First-principles data

evGW@r²SCAN predicts that Tl2SCl4IBr (space group I4mm) has a calculated smallest direct gap of 3.610 eV.
rVV10 predicts that PtPdSe4 (space group P-1) has a density of states within about 0.4 eV of the Fermi level of 0.371 states/eV per atom.
vdW-DF2 gives Sc3RhNi2 (space group P4/mmm) (remark: without LO-TO splitting) a highest zone-center phonon frequency of 253 cm⁻¹.
PBEsol+DMFT gives La2Ni2Al (space group Immm) a largest lasting moment of a d shell in the paramagnet of 0.054 μB, a largest instantaneous moment of a d shell of 1.008 μB and a mass enhancement of the quasiparticles of 1.149.
HSE06 hybrid DFT predicts that ordered Mg0.5Hg0.25Zn0.25Te0.75Se0.25 (space group Pm) (remark: doubtful: it includes the strain energy of another functional's geometry) has an energy of mixing from Mg2HgZnTe4 and Mg2HgZnSe4 in the Pmm2 structure of 10.03 meV/atom.
PBE0 gives zinc orthostannate (space group Cmmm) a calculated band gap of 3.23 eV.
HSE06 hybrid DFT gives TiCu2Si (space group F-43m) a volume of 13.1 Å³ per atom.
vdW-DF-cx predicts that Ta2Ti3C2N3 (space group P-6m2) has a calculated band gap of 0.00 eV.
DFT (PBEsol) predicts that NaSrCaInBr6 (space group R3) (with the lattice vectors of NaCaCdInBr6) (remark: without LO-TO splitting) has a highest zone-center phonon frequency of 211 cm⁻¹.
DFT (PBEsol) predicts that WMoSi3C5 (space group R3m) has a volume of 11.3 Å³ per atom.
PET-OMat-S (machine-learned potential) predicts that chalcopyrite ZnSnP2 (space group I-42d) (+1.6% uniaxial strain along [001], other dimensions held) has a lowest optical phonon at the zone centre (negative if imaginary) of 81.96 cm⁻¹.
PET-MAD-S 1.6 (machine-learned potential) gives InGa5P3Sb3 (space group P3m1) (-1% biaxial strain in the (11-20) plane) a volume of 25.0 Å³ per atom.